Simulation summary

Task: estimate the DFT (PBE) result for monoclinic BiLuO₄ in C2/c.
Answer: B_0 129 GPa

Task: estimate the r2SCAN+rVV10 result for KNi2CoO6 in Cm.
Answer: formation energy -1.3 eV per atom

Task: estimate the DFT (PBEsol) result for tetragonal F₄LiLu in I4₁/a.
Answer: computed smallest valence-to-conduction band separation at the same k-point 7.35 eV
In the lab, F4LiLu (I41/a) shows a band gap of 11.0 eV (scheelite).

Task: estimate the r2SCAN+rVV10 result for orthorhombic CsMnTe₃Y in Cmcm.
Answer: density 5.05 g cm⁻³, decomposition energy ΔE_d (compound minus competing phases) -16 meV atom⁻¹ and cohesive energy 4.02 eV per atom